{"compound": "Sr2TeO5", "space_group": "Cmcm", "method": "r2SCAN meta-GGA", "formation energy [eV/atom]": -2.21}
{"compound": "SrCd2Br6", "space_group": "No. 12", "method": "r2SCAN+rVV10", "formation energy [eV/atom]": -1.40}
{"compound": "Rh2InGa2", "space_group": "No. 127", "method": "r2SCAN meta-GGA", "formation energy [eV/atom]": -0.52}
{"compound": "Cs3Na2YF9", "space_group": "No. 164", "method": "r2SCAN meta-GGA", "formation energy [eV/atom]": -3.17}
{"compound": "YMgAg6", "space_group": "No. 12", "method": "r2SCAN meta-GGA", "formation energy [eV/atom]": -0.16}
{"compound": "K2MgWO2(PO4)2", "space_group": "No. 92", "method": "r2SCAN meta-GGA", "formation energy [eV/atom]": -2.57}
{"compound": "ZnAs (zinc monoarsenide)", "space_group": "No. 2", "method": "r2SCAN meta-GGA", "formation energy [eV/atom]": -0.18}
{"compound": "ordered ScTe0.5Se0.5", "space_group": "No. 187", "method": "r2SCAN meta-GGA", "formation energy [eV/atom]": -1.54}
{"compound": "YHfAl4", "space_group": "No. 216", "method": "r2SCAN meta-GGA", "formation energy [eV/atom]": -0.50}
{"compound": "C5H6MnN8", "space_group": "No. 43", "method": "r2SCAN+rVV10", "formation energy [eV/atom]": 0.06}
{"compound": "Pd7InBi2Sb2", "space_group": "No. 12", "method": "r2SCAN meta-GGA", "formation energy [eV/atom]": -0.36}
{"compound": "AgAu2Zn2", "space_group": "P4/mbm", "method": "r2SCAN meta-GGA", "formation energy [eV/atom]": -0.16}